Computed values

DFT-r2SCAN predicts that the B_i–F_Cu defect pair in Cu in Fm-3m, No. 225 (108-atom host supercell, defects separated by 1.42 Å, no host atom adjacent to both, 4 copper atoms next to the boron) has a F off-site displacement of 0.52 angstrom.